Calculated properties

[HSE06] stannite Cu2HgGeS4, point defect Pt_Ge, substitution level 1/4: calculated largest gap near EF = 0.344 eV, calculated HOMO-LUMO energy gap ΔEHL = 0.344 eV [measured: undoped Cu2HgGeS4 (high-temperature orthorhombic, Pmn21): band gap = 1.6 eV]
[BEEF-vdW] Fe2Pt2Ni3 (#12), (100) face, 4.1-Å-thick slab: net magnetic moment μ = 1.30 μ_B/atom